When an O atom (bonded to 1 In, 1 Ga and 1 Zn; 3.49 Å from the defect) at an O vacancy holding one H (charge -1; as H on metal; the missing O was bonded to 1 In, 2 Ga and 1 Zn; nearest metals Ga at 1.5 Å, Zn at 1.7 Å, In at 2.4 Å, Ga at 2.5 Å and Ga at 2.9 Å) in InGaZnO4 (amorphous) is calculated with r2SCAN (remark: such values missed their lab check; a learned potential made the glass; it may ionize in a larger cell; metals trap two of the electrons, and in HSE06 such forms are almost never as stable as charge +1), the ¹⁷O C_Q is 5.42 MHz and the quadrupolar asymmetry is 0.45.
We ran optB88-vdW//rev-vdW-DF2 on Ru(CH3C(O)CHC(CH2)O)(acac)2(ads) → Ru(acac)2(ads) + CH3C(O)CHC(CH2)O(ads) on Ru(10-11) (acac: acetylacetonate) (remark: this method puts whole depositions too far uphill; close to its periodic image, so may depend on the cell's size) and found that its reaction energy with each species adsorbed separately is -0.50 eV.
We ran PBEsol on adsorbed atomic O on the (110) surface of W (Im-3m) (unreconstructed, with the step along [1-11], on the vicinal (5 4 -1) surface with terraces 11.6 Å wide, one O per 8.2 Å of step, with O in the terrace's middle, bonded to 3 W of the terrace) and found that its height h above the ideal (unrelaxed) terrace is 1.16 Å and its shortest oxygen-tungsten distance is 2.04 Å.
When the ligand transfer F* + SiCl3(CH3) → Cl* + SiFCl2(CH3), which hands Cl to a top Li atom (originally bonded to 5 F) on LiF(100) facet (lateral cell area of 1.18 nm²) is calculated with r2SCAN+rVV10 (remark: the product has a lower form), the ZPVE correction to ΔE_rxn (separated products relative to separated reactants) is 0.04 eV.
We ran r2SCAN on an O atom (bonded to 1 In, 2 Ga and 1 Zn; 3.30 Å from the defect) at an O vacancy with one H 3.1 Å away (charge -1; as H on metal; the missing O was bonded to 3 Ga; the metals nearest to the vacant site are Ga at 1.6 Å, Ga at 2.3 Å, Ga at 2.6 Å, Ga at 3.0 Å and Zn at 3.2 Å) in amorphous In-Ga-Zn oxide (In:Ga:Zn = 1:4:1) (remark: not checked against measurements; a learned potential made the glass; it may ionize in a larger cell; metals trap two of the electrons, and in HSE06 such forms are almost never as stable as charge +1; includes a lasting rearrangement of the glass; without the cell's charged background, about 0.2 eV higher per unit of positive charge; with the core hole its sign may differ) and found that its O 1s binding energy shift in the initial-state approximation, relative to the O mean in the pristine film is 0.12 eV and its initial-state O 1s core-level shift (CLS) from the same atom's binding energy in the pristine structure is -0.19 eV.
When Si3H8* → SiH3SiH2* + SiH3* on CO-precovered (3.4 nm⁻²) Co/Si-terminated CoSi(100) (simulation cell of 1.17 nm² in the surface plane) is calculated with optB88-vdW//rev-vdW-DF2 (remark: the same calculation in rev-vdW-DF2 missed its lab check on clean surfaces' barriers; it may split as it lands; the barrier may be too low, as DFT didn't follow the whole path), the intrinsic activation energy of the surface step, from the adsorbed reactant is 0.51 eV.
We ran B3LYP-D4/C-PCM on the second intermediate in the aqueous cleavage of the Si-N bond of Si(NH2)(OH)2-N(SiH3)2 (a cluster model of silicon nitride) by F⁻ with NH4⁺ (3 further explicit waters, etchant at 1 mol/L, its parts already together, associative path; at this point: adduct) and found that its length of the Si–N bond to the leaving group is 1.863 Å, its interatomic distance between Si and F in the new bond is 1.744 Å and its angle of the new bond relative to the bond to the leaving group is 89 °.
When a surface O atom (bonded to Si, and to Hf of the adsorbate; 0.3 Å below the adsorbate-free surface's top heavy atom) beside the adsorbed product of the step O-HfCl3* + Me2NNH2 → O-HfCl2(NHNMe2)* + HCl (earlier: HfCl4 binds at O-H and loses Cl as HCl) on silanol-terminated SiO2 (α-cristobalite, (101) face) with 4.9 single ≡Si–OH sites per nm² (areal coverage of 0.61 per square nanometer) is calculated with r2SCAN ΔSCF on r2SCAN+rVV10 geometries (remark: its lab check passed, but had no case like this; the product may have lower forms), the O 1s binding energy (referenced to the vacuum level of the adsorbate-free surface, calibrated to one measured line) is 536.87 eV, the ΔBE(O 1s) vs. the substrate peak is -1.10 eV, the O 1s XPS shift due to initial-state effects, measured from the substrate's own peak is -0.46 eV and the O 1s XPS shift due to final-state effects, measured from the substrate's own peak is -0.64 eV.
We ran HSE06 on r2SCAN geometries on an O atom (bonded to 2 Ga and 1 Zn; 3.61 Å from the defect) at an O vacancy holding two H (charge +2; as one H on metal and a hydroxyl; the missing O was bonded to 2 In and 2 Ga; nearest metals Ga at 1.9 Å, Ga at 2.4 Å, In at 2.5 Å, In at 3.0 Å and In at 3.4 Å) in amorphous oxide with a metal composition of In:Ga:Zn = 2:3:1 (remark: such values missed their lab check; a learned potential made the glass) and found that its ¹⁷O C_Q is 4.59 MHz.
When a pair made of a Na atom occupying a Sr lattice site and a Na atom occupying a Sr lattice site in antiferrodistortive SrTiO3 (-1 charge state, S = 1/2, symmetry close to C1) is calculated with r2SCAN on HSE06 geometries (remark: this charge is never the stable one; some of the distortion may be the host's own), the sum of Na atomic spin populations is 0.00 electrons, the sum of O atomic spin populations is 1.10 electrons, the sum of Sr atomic spin populations is -0.01 electrons and the sum of Ti atomic spin populations is -0.09 electrons.
When the reaction 3/2 [Cu(Me-amd)]2(g) + 4 Al(CH3)3(g) → Cu3Al(s) + 3 Al(Me-amd)(CH3)2(g) + 6 CH3(g) (Me-amd: N,N'-dimethylacetamidinate) is calculated with ωB97M-V with measured sublimation enthalpies and rev-vdW-DF2's formation energy of the solid (remark: this method missed its lab check), the reaction enthalpy at 298 K is 3.68 eV.
We ran HSE06 on interstitial O near the interface of amorphous HfO2 on amorphous InGaZnO4 (3.8 Å into the amorphous HfO2 from interface 1, bonded to 3 Hf at charge +2, bonded to 1 Ga + 2 Hf + 1 In at charge -2) (remark: one site in one model; the defect moves or rebonds away from this site; not converged with the cell's size; this method missed its lab check) and found that its effective correlation energy U_eff at charge state +1 is -0.95 eV.
We ran HSE06 on Cl on C's site in 3C-SiC (F-43m) (net spin 0 μB at charge +3 and 1 μB at charge +2) and found that its (3+/2+) triple donor level above the valence band is 1.43 eV and its (3+/2+) triple donor level below the conduction band is 0.79 eV.
When a pair made of O in an interstitial position and a B atom occupying a Si lattice site in zincblende Si0.5Ge0.5 (an ordered alloy, charge -1, C1 but nearly Cs symmetry, atom: the defect's B, with 4 Ge as neighbours) is calculated with r2SCAN (remark: the structure may be metastable in r2SCAN), the largest wavenumber from the one-atom partial Hessian (rest of the lattice frozen) is 574 cm^-1, the Einstein wavenumber along the intermediate principal axis (all other atoms fixed) is 525 cm^-1 and the lowest principal Einstein frequency of the atom with the rest of the lattice held fixed is 523 cm^-1.
We ran r2SCAN ΔSCF on r2SCAN+rVV10 geometries on an N atom (bonded to H and 2 Si, and to La of the surface) of intact adsorbed SiMe3(NHSiMe3) on pristine (0001) facet of hexagonal-phase La2O3 (areal coverage of 0.83 per square nanometer) (remark: its lab check passed, but had no case like this; a little less sure, as it converged slowly) and found that its N 1s binding energy (referenced to the vacuum level of the adsorbate-free surface, calibrated to one measured line) is 402.73 eV.
When the reaction O-H* + TiI4 → O-TiI3* + HI (first ligand exchange) on OH-terminated anatase TiO2(001) with 4.7 terminal OH groups per nm² (1.28 nm² slab cell) is calculated with transition-state theory on rev-vdW-DF2//r2SCAN+rVV10 (remark: r2SCAN+rVV10 missed its lab check on barriers; a lower path may exist; the products lie above the transition state; the saddle may be that of another motion), the lg(r/s⁻¹) per free surface site, gas → TS, 1 Torr, 100 °C is 1.5, the lg(r/s⁻¹) per free surface site, gas → TS, 1 Torr, 200 °C is 1.2, the lg(r/s⁻¹) per free surface site, gas → TS, 1 Torr, 300 °C is 0.9, the lg(r/s⁻¹) per free surface site, gas → TS, 1 Torr, 400 °C is 0.8, the decadic logarithm of the kinetic constant in 1/s for an intermediate crossing the barrier at 100 °C is 1.5 and the decadic logarithm of the kinetic constant in 1/s for an intermediate crossing the barrier at 200 °C is 4.1.
When the reaction Si-O + NH3 → Si-NH2 + H-O of one molecule with one Si-O bond in amorphous phase of Zn2SiO4 (single site picked for low TS energy, d(Si–O) = 1.6 Å, attacked Si coordination 4 O, leaving O coordination 1 Si + 1 Zn, ∠Si–O–Zn = 109°) is calculated with r2SCAN on r2SCAN+rVV10 geometries (remark: barely checked against measurements; a learned potential made the glass; other bonds change too; probably about 0.2 eV too low, to judge by coupled cluster on molecules; the search is unsure in glasses with a metal; includes the molecule's move from another atom, where it may react more easily; leaves out any barrier to the bond's final parting), the activation energy Ea from the lowest-energy pre-reaction state at the bond is 1.11 eV.
We ran HSE06 ΔSCF on r2SCAN geometries on a pair made of Be in an interstitial position and a B atom occupying a Ga lattice site in wurtzite GaN (charge +2, atom: Be with 4 N at 1.64 to 1.86 Å, 1 B at 1.89 Å and 3 Ga at 2.30 to 2.46 Å, part of the defect) (remark: such values missed their lab check, which had only other elements) and found that its Be 1s core-level binding energy shift relative to substitutional Be on the Ga site in charge state -1 is 2.38 eV.
When water attack on cluster-modeled Ta2O5 (TaO(OH)2-OTaO(OH)2) with Ta-O bond rupture in aqueous solution (4 extra explicit H2O, pure water, hydrolysis reaction) is calculated with ωB97M-V/SMD//B3LYP-D4 (remark: this method missed its lab check; includes the metal's uptake of water; the metal may hold too few waters; forms with a further bridge, which can be much lower, were left out), the ΔGRC relative to isolated reactants (T = 25 °C) is -104.7 kJ mol⁻¹, the G(TS) − ΣG(isolated reactants) for Ta–O bond cleavage at 25 °C is -38.9 kJ mol⁻¹ and the ΔG of the product complex vs. separated reactants (25 °C) is -67.7 kJ mol⁻¹.
We ran r2SCAN+rVV10 on the band of the rock of CH3 bonded to N (mixed with the antisymmetric deformation of CH3 bonded to N; the highest in wavenumber of 3 such; 3 modes per cell) at the reacting site after the step S-H* + Hf(NMe2)4 → S-Hf(NMe2)3* + HNMe2 on dimerized Ge(100)-(2×1) slab with one Ge–SH and one Ge–H bond per dimer (all Ge–SH on the same side of the row) (lateral cell size 1.3 nm²) (remark: the product may have lower forms) and found that its proportion of the band due to the named motion is 61 %.
We ran G0W0@r2SCAN + r2SCAN+rVV10 relaxation energies on interstitial Si in Ge4Se3S (P-1) (an ordered alloy) (remark: a lower state may be missing; not converged with the cell's size; not checked against measurements) and found that its (2+/0) transition level above the valence band is 0.72 eV.
When F-covered Ni2Al3(10-11) surface with Al termination (atomic F adlayer) (simulation cell of 1.21 nm² in the surface plane) is calculated with r2SCAN+rVV10//rev-vdW-DF2 (remark: not checked against measurements; the surface itself rearranges; at best metastable in rev-vdW-DF2; may be far too high, as forms that rebuild the surface were set aside), the average formation energy per adsorbate at a coverage of 16.5 nm⁻², relative to gas-phase F2 is -4.75 eV.
We ran harmonic transition-state theory on optB88-vdW//rev-vdW-DF2 on the reaction Ni(iPr-amd)2* → Ni(iPr-amd)* + iPr-amd* on Al/Ni-terminated NiAl(110) precovered with 7.3 CH3 per nm² (1.64 nm² cell, iPr-amd: N,N'-diisopropylacetamidinate) (remark: the same calculation in rev-vdW-DF2 missed its lab check on clean surfaces' barriers; the barrier may be too high, as the path starts above the reactants' lowest state; only an estimate, as no saddle converged; may be too fast, as any rise to the separated fragments isn't counted) and found that its base-10 logarithm of the forward reaction rate constant in s⁻¹ at 200 °C is -16.7, its base-10 logarithm of the forward reaction rate constant in s⁻¹ at 300 °C is -11.8, its base-10 logarithm of the forward reaction rate constant in s⁻¹ at 400 °C is -8.3 and its log10 of the reactive sticking probability at 300 °C, assuming no blocking by the layer is -18.8.
We ran PBEsol ΔSCF on r2SCAN+rVV10 geometries on a P atom (bonded to 3 H, and to Hf of the surface) of intact adsorbed PH3 on fluorinated monoclinic HfO2(001), with 7.6 bridging F per nm² (coverage 0.95 per nm²) (remark: its lab check passed, but had no case like this; one of several forms of this termination; the surface is metastable, as it has a lower form) and found that its P 2p3/2 binding energy (referenced to the vacuum level of the adsorbate-free surface, calibrated to one measured line) is 137.07 eV.
When the aqueous cleavage of the Ge-O bond of Ge(OH)3-OSiH3 (a cluster model of SiGe's oxide) by oxalic acid (associative pathway, 3 additional explicit waters, etchant concentration 1 mol/L) is calculated with ωB97M-V/SMD//B3LYP-D4 (remark: this method missed its lab check), the E_elec(RC) rel. to isolated reactants is -41.0 kJ mol⁻¹, the relative electronic energy of TS1 (Ge–O bond forming, separated reactants = 0) is -30.8 kJ mol⁻¹, the first-intermediate (adduct) electronic energy relative to the free reactants is -38.0 kJ mol⁻¹, the relative electronic energy of TS2 (H transfer, separated reactants as zero) is -27.3 kJ mol⁻¹, the relative electronic energy of the second intermediate (adduct, separated reactants set to zero) is -47.9 kJ mol⁻¹ and the electronic energy of the third transition state relative to the separated reactants (Ge-O forms and 3 H transfers) is -18.8 kJ/mol.
When the reaction Pt(CH2CHCH2)2* + H* → Pt(CH2CHCH2)* + CH3CHCH2* on the Pt(111) surface is calculated with harmonic transition-state theory on optB88-vdW//rev-vdW-DF2 (remark: the same calculation in rev-vdW-DF2 missed its lab check on barriers; the saddle is only one stage's, and another may be higher; DFT didn't follow the whole path), the log10 of the site-normalized forward rate constant in s⁻¹ at unit coverages, 200 °C is 2.6, the log10 of the site-normalized forward rate constant in s⁻¹ at unit coverages, 300 °C is 4.6, the log10 of the site-normalized forward rate constant in s⁻¹ at unit coverages, 400 °C is 6.0 and the 300 °C reverse rate constant per site at unit coverages, log10(k/s⁻¹) is 3.4.
When the reaction Si-H + H2 → Si-H + H2 of one molecule with one Si-H bond in hydrogenated a-SiCN containing 21 atom % H (Si46N32C26H28 supercell) (at one 1.47 Å Si–H bond selected for a low transition-state energy, attacked Si coordinated by 1 H, 2 N and 1 C, leaving H by 1 Si) is calculated with r2SCAN on r2SCAN+rVV10 geometries (remark: not checked against measurements; the glass is a bond-switching model; this glass's gap and easiest reactions may be those of defects), the encounter complex energy relative to the infinitely separated molecule and glass is 0.98 eV.
When the reaction CNH* → NH* + C* on Al/Cu-terminated η2-CuAl(001) (axes b < c < a) is calculated with optB88-vdW//rev-vdW-DF2 (remark: the same calculation in rev-vdW-DF2 missed its lab check; the surface itself rearranges), the intrinsic activation energy of the surface step, from the adsorbed reactant is 1.08 eV.
We ran optB86b-vdW on r2SCAN geometries on Cd in an interstitial position in TaN (P-62m) (remark: not checked against measurements; may not be converged with the cell's size; it pushes an atom of N off its site) and found that its solution energy of Cd relative to bulk Cd is 11.13 eV.
We ran r2SCAN with semicore states on an O atom (bonded to 2 In and 2 Zn at 2.06 to 2.16 Å) in amorphous In-Zn-O with In:Zn = 2:1 (quenched structure 5, no defects) (remark: such values missed their lab check; a learned potential made the glass) and found that its ¹⁷O C_Q is -1.79 MHz.
When Hf on Ga's site next to interstitial O in β-Ga2O3 (C2/m) (charge +1, on the Ga site with 6 O at 1.94 to 2.07 Å and the O site with 3 Ga at 1.84 to 1.94 Å) is calculated with r2SCAN, the Bader effective charge of an individual O atom at a distance of 1.1 Å from the defect center is -0.67 e, the Bader effective charge of an individual O atom at a distance of 1.5 Å from the defect center is -0.79 e, the average partial charge from Bader analysis of 2 oxygen atoms 2.2 Å away from the defect center is -1.31 e, the average partial charge from Bader analysis of 2 oxygen atoms 2.6 Å away from the defect center is -1.31 e, the Bader effective charge of an individual Ga atom at a distance of 2.6 Å from the defect center is 1.96 e and the Bader effective charge of an individual Ga atom at a distance of 2.8 Å from the defect center is 1.92 e.
We ran r2SCAN ΔSCF on a pair made of a Sr atom occupying a Zr lattice site and a C atom occupying an O lattice site in m-ZrO2 (charge +2, on the O site with 3 Zr at 2.05 to 2.16 Å, atom: C with 2 O at 1.31 to 1.32 Å and 2 Zr at 2.36 to 2.64 Å, part of the defect) (remark: such values missed their lab check; less sure, as charge may have moved towards the hole) and found that its C 1s core-level shift with respect to the carbon interstitial in the +4 charge state is -3.80 eV and its C 1s XPS shift due to final-state effects (referenced to interstitial carbon in the +4 charge state) is -0.38 eV.